DFT results

r2SCAN predicts that a Ga atom (with a share of the trapped electrons; neighbours O at 1.89, 1.89 and 1.91 Å; nearest metal In at 2.73 Å; 1.66 Å from the defect) at an O vacancy (charge 0; the missing O was bonded to 2 In and 1 Ga; nearest metals In at 1.5 Å, Ga at 1.7 Å, In at 2.5 Å, Zn at 3.2 Å and In at 3.5 Å) in low-density amorphous InGaZnO$_{4}$ (5.53 g/cm³) (remark: such values missed their lab check; a learned potential made the glass) has a quadrupole coupling C_Q of ⁷¹Ga of 20.8 MHz and a field-gradient asymmetry η of 0.48. rev-vdW-DF2//r²SCAN+rVV10 gives an inhibitor layer of benzotriazole (bound by benzotriazole + OH* → C6H4N3* + H2O) on methylated amorphous SiO2 (a model of SiOCH), with 2.8 Si-CH3 and 1.4 OH per nm² (1.45 nm² cell) (remark: r2SCAN+rVV10 missed its lab check on layers' densities and losses; another form might fill its gaps; one patch of a glass that a learned potential made; the full layer is unfavourable at 200 °C and 100 Pa; the slab may have a lower form; this layer may not form) a saturation coverage (until sites run out or further molecules gain over 0.5 eV less than the first) of 0.7 molecules per nm².